First-principles data

Within hybrid DFT (HSE06), a hydrogen interstitial defect in baddeleyite-type hafnium dioxide (charge 0, spin 1/2, about C1 symmetry, nucleus: Hf with 7 O at 2.05 to 2.26 Å and 1 H at 2.13 Å, 2.13 Å from the atom with the most spin) (remark: this charge is never the stable one; the isotropic part lacks core polarization) is found to have a principal component of A(¹⁷⁷Hf) with the smallest absolute value of 11.7 MHz, a principal component of A(¹⁷⁷Hf) with the second-largest magnitude of 12.7 MHz and a ¹⁷⁷Hf A-tensor eigenvalue of largest magnitude of 35.3 MHz.